First-principles data

Calculations on hole carriers in Sc2Se2S (C2/m) with r²SCAN + SOC (remark: The undoped crystal's own electrons and holes change the coefficient by 10 μV/K or more up to 10¹⁸ per cm³ at 900 K, and the second set's often at heavier doping and lower temperature too. Those values hang on the gap, and on giving electrons and holes the same relaxation time. r2SCAN usually makes a gap too narrow. HSE06 gives these bands a gap of 1.41 eV) yield a Seebeck coefficient S at T = 300 K and doping concentration 1e+18 cm⁻³ of 445 μV K⁻¹, a Seebeck coefficient S at T = 300 K and doping concentration 1e+19 cm⁻³ of 256 μV K⁻¹, a Seebeck coefficient S at T = 300 K and doping concentration 1e+20 cm⁻³ of 100 μV K⁻¹ and a Seebeck coefficient S at T = 300 K and doping concentration 1e+21 cm⁻³ of 33 μV K⁻¹.

Calculations on ordered Hf0.75Ti0.25O2 (P-1) with r2SCAN yield an average electronic contribution to the dielectric constant of 5.00, an orientationally averaged static dielectric constant ε(0) of 22.3, a mean polar optical phonon energy of 78 meV and an average phonon energy ⟨ħω⟩ of 47 meV.

With r2SCAN, we obtain for EuGe3 (P63/mmc) a Eu RMS displacement per axis at 0 K of 0.041 Å and a Ge RMS displacement per axis at 0 K of 0.047 Å.

Calculations on ScGaO3 (P63/mmc) with r2SCAN yield a conduction-band Fröhlich electron–phonon coupling constant of 1.72, a conduction-band polaron binding energy of 127 meV, an electron polaron effective mass of 0.55 m0, a hole Fröhlich coupling constant of 2.97, a hole polaron binding energy of 223 meV and a polaron-renormalised hole mass of 2.2 m0.

With r²SCAN+U, we obtain for cubic Cr3B7O13I boracite a Cr-projected mean phonon frequency of 224 cm^-1, a B-projected mean phonon frequency of 840 cm^-1, an O-projected mean phonon frequency of 608 cm^-1 and an I-projected mean phonon frequency of 98 cm^-1.

Calculations on BaAg2GeS4 (I-42m) with r2SCAN (remark: has imaginary modes) yield a wavenumber of the most imaginary phonon mode of -12 cm^-1, a maximum phonon frequency of 409 cm^-1 and a frequency of the uppermost LO branch as q → 0 of 409 cm^-1.

Calculations on Na3RuO4 (C2/m) (T = 300 K) with r2SCAN yield a median mean free path of heat-carrying phonons of 17 nm, a median v_g (heat carriers) of 3.2 km/s and a thermal-conductivity-weighted median phonon lifetime of 5.4 ps.

Calculations on SrSc2O4 (Pnma) with r2SCAN yield an electronic contribution to the dielectric constant of 4.19, a vibrational part of the static dielectric constant of 14.3, an optical index n of 2.05, a birefringence of 0.067, a normal-incidence reflectivity from ε_∞ of 0.118 and an electronic polarizability of 10.7 Å³ per formula unit.

With r²SCAN + SOC, we obtain for electrons in Ag3BiCd2O6 (C2/m) (remark: The undoped crystal's own electrons and holes change the coefficient by 10 μV/K or more up to 10¹⁹ per cm³ at 300 K, up to 10²⁰ at 600 K and up to 10²⁰ at 900 K, and the second set's often at heavier doping and lower temperature too. Those values, of which some even have their sign reversed, hang on the overlap, and on giving electrons and holes the same relaxation time. r2SCAN can close a real gap. HSE06 gives these bands a gap of 0.76 eV) a maximum S²σ/τ at 300 K of 1.6 ×10¹⁰ W/(m K² s), a maximum S²σ/τ at 600 K of 4.4 ×10¹⁰ W/(m K² s) and a maximum S²σ/τ at 900 K of 7.9 ×10¹⁰ W/(m K² s).

Calculations on LiCaUF8 (I-4) (T = 300 K) with r²SCAN+U yield a κ_lat of 1.9 W m-1 K-1, an isotopically pure lattice thermal conductivity of 1.9 W m-1 K-1, a κ_ph with boundary scattering for 100 nm grains of 1.5 W m-1 K-1, a thermal diffusivity due to phonons of 0.71 mm²/s, an isochoric heat capacity per unit volume of 2.60 MJ/(m³ K) and a heat-capacity-weighted mean anharmonic linewidth relative to frequency (%) of 6.6.

Calculations on Rb3BiO3 (P213) (at 300 K) with r2SCAN yield a median mean free path of heat-carrying phonons of 17 nm, a median v_g (heat carriers) of 1.3 km/s and a thermal-conductivity-weighted median phonon lifetime of 9.9 ps.

With r2SCAN, we obtain for Z-phase CrNbN a Cr RMS displacement per axis at 0 K of 0.037 Å, a Nb RMS displacement per axis at 0 K of 0.031 Å and a N RMS displacement per axis at 0 K of 0.049 Å.

Calculations on SrGa2S4 (Cccm) with r2SCAN yield an effective longitudinal optical phonon frequency of 33 meV.

With r2SCAN, we obtain for Sc2S (P4/nmm) a net magnetization of 0.12 μB per atom.

Calculations on electrons in Al2SbAs (P-4m2) with PBEsol on HSE06 bands yield a multivalley density of states effective mass (300 K) of 0.20 m0, a 300 K effective density of states of the band of 0.23 ×10¹⁹ per cm³, a calculated Seebeck coefficient S at 300 K and 1 × 10¹⁸ cm⁻³ of -240 μV K⁻¹, a modeled maximum power factor at 300 K of 16 μW/(cm K²), an electronic contribution to the dielectric constant of 9.40 and a static dielectric constant ε_0 of 11.1.

With r2SCAN, we obtain for CuCdF4 (I4/mcm) (T = 300 K) a median mean free path of heat-carrying phonons of 23 nm, a median v_g (heat carriers) of 2.4 km/s and a thermal-conductivity-weighted median phonon lifetime of 8.3 ps.